Computed values

crystal & case & functional & remark & binding energy of the Mo 3d5/2 photoemission line (zero at the Fermi level, calibrated using one measured line) [eV] & XPS chemical shift of Mo 3d5/2 from the substrate component [eV] \\
\hline
uncovered (110) face of molybdenum & surface Mo atom (bonded to 10 Mo, and to N of the adsorbate; 0.1 Å above the adsorbate-free surface's top heavy atom) beside intact adsorbed SiH2(NMe2)2, 0.89 nm⁻² coverage & PBEsol ΔSCF on r2SCAN+rVV10 geometries & its lab check passed, but had no case like this & 227.83 & -0.07 \\